Crystal & Symmetry & experiment & Method & E$_{f}$ [eV atom⁻¹] \\
\hline
ThNi$_{2}$H$_{2}$ & P6/mmm, No. 191 & - & r2SCAN+rVV10 & -0.40 \\
neptunium diarsenide & P4/nmm, No. 129 & - & r²SCAN & -0.93 \\
LiNb$_{3}$O$_{3}$ & Pm-3m, No. 221 & - & r²SCAN & -1.93 \\
ThNb$_{2}$N$_{4}$ & C2/m, No. 12 & - & r²SCAN & -1.33 \\
half-Heusler MgPdSb & - & - & r²SCAN & -0.67 \\
ThRh$_{2}$ & P6$_{3}$/mmc, No. 194 & - & GGA-PBE & -0.80 \\
hexagonal lithium peroxide & - & formation enthalpy = -151.7 kcal/mol (298 K) & r²SCAN & -1.53 \\
NaNiF$_{5}$ & C2/c, No. 15 & - & r²SCAN & -2.07 \\